First-principles data

Within GGA-PBEsol, AgHfZr$_2$ (space group No. 123) is found to have a lowest q = 0 optical phonon frequency ν$_{opt}$ (minus sign if imaginary) of 84.42 1/cm, an ab-plane electron-phonon resistivity at room temperature of 28.52 uOhm cm, a phonon-limited resistivity along the c axis at room temperature of 47.70 uOhm cm, an electron-phonon coupling constant λ of 0.359 and an electron MFP at room temperature of 5.707 nm.

Ag2InBSe4 (space group I-4) was studied in PET-OMat-S (machine-learned potential), where its lowest q = 0 optical phonon frequency ν$_{opt}$ (minus sign if imaginary) equals 27.08 1/cm.